First-principles data

1. ferroelectric LiNbO3 (R3c), Sn on Nb's site: r2SCAN distance from the Sn atom to its nearest neighbour, O (charge +3) 1.94 Å, displacement of the Sn atom from the lattice site (charge +3) 0.31 Å, distance from the Sn atom to its nearest neighbour, O (charge 0) 2.00 Å, displacement of the Sn atom from the lattice site (charge 0) 0.16 Å, distance from the Sn atom to its nearest neighbour, O (charge -1) 2.01 Å, displacement of the Sn atom from the lattice site (charge -1) 0.08 Å
2. yttrium aluminum garnet (Y3Al5O12), Sn(Al), substitutional site 16a, coordination number 6 with O ligands, mean bond length at the site 1.92 Å: r2SCAN (remark: this charge state isn't settled) distance from the Sn atom to its nearest neighbour, O (charge 0) 2.17 Å, displacement of the Sn atom from the lattice site (charge 0) 0.00 Å, distance from the Sn atom to its nearest neighbour, O (charge -1) 2.31 Å, displacement of the Sn atom from the lattice site (charge -1) 0.02 Å
3. B-Ta2O5 (C2/c), Sn on Ta's site: r2SCAN (remark: this charge state isn't settled) distance from the Sn atom to its nearest neighbour, O (charge +1) 1.94 Å, displacement of the Sn atom from the lattice site (charge +1) 0.23 Å